Calculated properties

| compound | space group | system | functional | computed band gap [eV] |
|---|---|---|---|---|
| anti-Ruddlesden–Popper Ca$_4$As$_2$O | I4/mmm | +1.5% biaxial strain in the (100) plane, other dimensions held | DFT-HSE06 | 1.99 |
| PtPdNb$_2$Ge$_2$ | Pmc2$_1$ | - | DFT-PBEsol | 0.00 |